First-principles data

Task: estimate the DFT-PBE result for ScInBN3 (space group P-3m1).
Answer: volume 10.0 Å³ per atom

Q: What does WC give for YSc2N3 (space group P-3m1)?
A: The volume is 12.3 Å³ per atom.